At the r²SCAN level, La<sub>2</sub>CoIr<sub>3</sub>Si<sub>4</sub> [No. 115] shows a ΔH<sub>f</sub> of -0.96 eV atom⁻¹. At the r²SCAN level, Au<sub>6</sub>Zn<sub>2</sub>Ga [No. 12] shows a ΔH<sub>f</sub> of -0.13 eV atom⁻¹. At the r²SCAN level, AgPH<sub>2</sub>Se<sub>4</sub> [No. 1] shows a ΔH<sub>f</sub> of -0.06 eV atom⁻¹. According to r2SCAN+rVV10, BiSbTe<sub>3</sub> [No. 11] has a ΔH<sub>f</sub> of -0.16 eV atom⁻¹. According to r²SCAN, BaIrPtGa2 [P4/nmm] has a ΔH<sub>f</sub> of -0.73 eV atom⁻¹. According to r2SCAN+U, La<sub>3</sub>NpO<sub>7</sub> [No. 2] has a ΔH<sub>f</sub> of -3.72 eV atom⁻¹. At the r²SCAN level, Sr<sub>2</sub>LaPtO<sub>6</sub> [No. 225] shows a ΔH<sub>f</sub> of -2.31 eV atom⁻¹. According to r²SCAN, Ca4PdAu3 [I4/mmm] has a ΔH<sub>f</sub> of -0.78 eV atom⁻¹. According to r2SCAN+U, Ca<sub>2</sub>Mn<sub>2</sub>O<sub>5</sub> [No. 46] has a ΔH<sub>f</sub> of -2.58 eV atom⁻¹. According to r²SCAN, TiVMnN [No. 107] has a ΔH<sub>f</sub> of -0.99 eV atom⁻¹. According to r²SCAN, ScHf<sub>2</sub>Cu<sub>4</sub>Ge<sub>4</sub> [No. 71] has a ΔH<sub>f</sub> of -0.48 eV atom⁻¹. At the r2SCAN+rVV10 level, C<sub>11</sub>H<sub>12</sub>N<sub>2</sub>O [No. 4] shows a ΔH<sub>f</sub> of -0.09 eV atom⁻¹. At the r²SCAN level, FeN [F-43m] shows a ΔH<sub>f</sub> of -0.15 eV atom⁻¹. According to r²SCAN, NaInW<sub>2</sub>O<sub>8</sub> (sodium indium tungstate) [No. 13] has a ΔH<sub>f</sub> of -2.26 eV atom⁻¹. According to r²SCAN, MgMn<sub>2</sub>Ni<sub>9</sub> [No. 123] has a ΔH<sub>f</sub> of -0.14 eV atom⁻¹. At the r2SCAN+rVV10 level, Li<sub>2</sub>ZrGeTe<sub>4</sub> [No. 10] shows a ΔH<sub>f</sub> of -0.82 eV atom⁻¹.